Simulation summary

crystal & space group & case & functional & result & experiment \\
\hline
Ni₃Sb₂S₂ & C2/m & - & r²SCAN & g(E_F) 0.29 per eV per atom & - \\
La3Ni2 & R-3c & - & r²SCAN & unsigned quadrupole coupling constant (QCC) of Ni 17.8 MHz; maximum nickel nuclear quadrupole resonance (NQR) frequency 8.88 MHz & - \\
yttrium platinum copper germanide (Y₂Pt₃CuGe₄) & P-4m2 & - & r²SCAN & width of the energy range where the principal components of Re ε differ in sign 0.00 eV; mean imaginary dielectric constant ε₂ due to interband transitions at wavelengths of 800 to 2500 nm 27 & - \\
rubidium magnesium fluoride (Rb₄MgF₆) & R-3c & - & HSE06 & calculated lowest direct bandgap 7.72 eV; calculated band-gap energy (incl. SOC) 7.71 eV & - \\
Ti₆BTe₂ & P-62m & - & r²SCAN & net magnetization 0.1 μ_B/atom & - \\
BaCd₂SbAs & P3m1 & - & r2SCAN+rVV10 & interband part of Im ε(ω) at a photon energy of 3 eV 17; interband part of Im ε(ω) at a photon energy of 5 eV 9.1 & - \\
AgAuZn intermetallic & P-6m2 & - & r²SCAN & V_zz(Ag) -2.55 ×10²¹ V/m²; silver electric field gradient (EFG) asymmetry parameter 0.00; V_zz(Zn) 6.53 ×10²¹ V/m²; zinc electric field gradient (EFG) asymmetry parameter 0.00; unsigned quadrupole coupling constant (QCC) of Zn 19.3 MHz; maximum zinc nuclear quadrupole resonance (NQR) frequency 5.78 MHz & - \\
Rb2Mo3O10 & C2/c & - & r²SCAN & electron effective mass m* 11.00 m0 & - \\
EuSbO₂I & Cmcm & - & r2SCAN shifted to the HSE06 gap & calculated optical absorption onset relative to E_g 0.08 eV; photon energy hν at the 10 per micron onset of direct absorption 2.67 eV; direct optical absorption coefficient α at λ = 589 nm 0.00 per μm; limiting efficiency of a 0.5-micrometre-thick solar cell based on the direct absorption spectrum 16.8 % & - \\
La8CoIn3 & P63mc & - & r²SCAN & E_form -0.4 eV per atom & - \\
La₃GeSb & Cmcm & - & r2SCAN+rVV10 & net spin moment with SOC 1.00 μB per formula unit & - \\
Sc₂MnFe₂ intermetallic & Pmmn & - & r²SCAN & mean Sc Bader volume 12.0 Å^3; mean Mn Bader volume 18.8 Å^3; mean Fe Bader volume 20.5 Å^3 & - \\
Rb3BiPu2Se6 & C2/m & - & r2SCAN+rVV10 & NN Pu–Se separation 2.94 Å; NN Bi–Se separation 2.97 Å; NN Rb–Se separation 3.41 Å & - \\
La₃Mg₃Pd₂Au intermetallic & P-62m & - & r²SCAN & ħω_p (intraband, unscreened) 3.30 eV; lowest principal unscreened plasma frequency 2.73 eV; lowest plasmon energy 10.37 eV; −ε_1/ε_2 at 633 nm 0.67; solar-weighted absorptance of an optically thick sample 38 %; visible light transmission (VLT) through a 10 nm film 34 % & - \\
RuPt₈ intermetallic & I4/mmm & ruthenium-99 Mössbauer spectra & r²SCAN & isomeric shift of ruthenium referred to Ru metal -0.40 mm/s; signed quadrupole coupling constant (QCC) of Ru -0.10 mm/s; V_zz(Ru) -1.34 ×10²¹ V/m²; ruthenium electric field gradient (EFG) asymmetry parameter 0.00 & - \\
silver chromium niobium sulfide (Ag₂Cr₃NbS₈) & P2/m & - & r²SCAN & energy above the convex hull 38 meV per atom; energy of cohesion 4.14 eV per atom; crystal density 4.41 g/cm3 & - \\
Na₂AgP₂O₇ & C2/c & - & r²SCAN & energy above the convex hull 0.0 meV per atom; energy of cohesion 4.70 eV per atom; crystal density 3.40 g/cm3 & - \\
ZrTi2Ru & Immm & - & r²SCAN & interband part of Im ε(ω) at a photon energy of 0.5 eV 50; interband part of Im ε(ω) at a photon energy of 0.75 eV 36; interband part of Im ε(ω) at a photon energy of 1 eV 32; interband part of Im ε(ω) at a photon energy of 1.25 eV 35; interband part of Im ε(ω) at a photon energy of 1.5 eV 33; interband part of Im ε(ω) at a photon energy of 2 eV 28 & - \\
Pb(VO)₂(PO₄)₂ & P2₁/c & - & r2SCAN+U & hole effective mass at 3° from the a axis 7.9 m0 & - \\
magnesium nickel germanide (MgNiGe₂) & P4/nmm & - & r²SCAN & mean imaginary dielectric constant ε₂ due to interband transitions at wavelengths of 800 to 2500 nm 23 & - \\
1H-CaAlSi & - & - & r²SCAN & V_zz(Ca) 0.67 ×10²¹ V/m²; calcium electric field gradient (EFG) asymmetry parameter 0.00; unsigned quadrupole coupling constant (QCC) of Ca 0.660 MHz; maximum calcium nuclear quadrupole resonance (NQR) frequency 0.141 MHz; V_zz(Al) 1.01 ×10²¹ V/m²; aluminum electric field gradient (EFG) asymmetry parameter 0.00 & - \\
Eu₂AtBr₃ & P6₃mc & europium-151 Mössbauer spectra & r2SCAN+rVV10 & average Mössbauer isomer shift (IS) referenced to EuF₃ -13.6 mm/s & - \\
Ba₃Mg₂Al₇ intermetallic & R-3m & - & r²SCAN & E_form -0.2 eV per atom & - \\
lead oxide (PbO₂) & P2₁/m & - & r2SCAN+rVV10 & band gap pressure coefficient -89.9 meV/GPa; calculated band-gap deformation potential dE_g/d ln V 1.62 eV; calculated volume deformation potential of the minimum direct band gap 1.42 eV; logarithmic volume derivative of the magnetic moment 0.09; inverse volume compressibility 18.1 GPa & PbO2 (rutile type, P42/mnm): bulk modulus = 175 GPa \\
potassium thallium chloride (K₅TlCl₆) & C2/m & - & r2SCAN+rVV10 & electron effective mass for density of states calculations 1.0 m0; effective DOS N_c (T = 300 K) 2.6e+19 cm^-3; energy of the next conduction band above the lowest one 0.48 eV; hole mass 7.2 m0; effective hole mass for density of states calculations 8.1 m0; 300 K effective density of valence-band states N_V 5.7e+20 cm^-3 & - \\
lithium nickel cobalt oxide (Li₃NiCo₂O₆) & C2/m & - & r2SCAN+U & spin splitting between the valence band edges 0.28 eV; E_CBM(opposite spin) − E_CBM 1.82 eV & - \\
Tl3IBr2 & P-3m1 & - & r2SCAN+rVV10 & electron effective mass for density of states calculations 0.66 m0; effective DOS N_c (T = 300 K) 1.4e+19 cm^-3; energy of the next conduction band above the lowest one 1.58 eV; hole mass 0.42 m0; effective hole mass for density of states calculations 0.83 m0; 300 K effective density of valence-band states N_V 1.9e+19 cm^-3 & - \\
Sc₆GeSi₂S₃ & C2/m & - & r²SCAN & mean imaginary dielectric constant ε₂ due to interband transitions at wavelengths of 800 to 2500 nm 17 & - \\
Sc₂HfFe₉ intermetallic & R-3m & - & r²SCAN & Sc 3d projected DOS at the Fermi level (states/eV per Sc atom) 0.33; Hf 5d projected DOS at the Fermi level (states/eV per Hf atom) 0.38; Fe 3d projected DOS at the Fermi level (states/eV per Fe atom) 0.44 & - \\
Ir3Si5 & P21/c & - & HSE06 & calculated lowest direct bandgap 1.52 eV; calculated band-gap energy (incl. SOC) 1.44 eV & band gap = 1.2 eV (monoclinic, 300 K, indirect) \\
CaCrP₄O₁₂ & C2/c & - & r2SCAN+U & NN P–O separation 1.47 Å; NN Cr–O separation 2.02 Å; NN Ca–O separation 2.24 Å & - \\
RbPuGeS₃ & P2₁/m & - & HSE06 & calculated E_g 1.4 eV & - \\